Al2PAs in R3m, -3% uniaxial strain along [0001]
functional: GW (G0W0 from PBE)
calculated band gap E_g: 1.9 eV

SnPbBr4 in P2/m, +5.4% shear deformation between [010] and [001]
functional: HSE06@PBE
calculated lowest direct bandgap: 2.858 eV

ScFeGe in P-62m, ferromagnetic (0001) planes stacked antiferromagnetically
functional: DFT-LDA
remark: doubtful: it includes the strain energy of another functional's geometry
energy difference E − E(FM start): 2.11 meV per Fe atom

InFeNP in Pmm2, -3% biaxial strain parallel to (001)
functional: DFT (PBEsol)
⟨σ_∥⟩ (tension positive): -6.894 GPa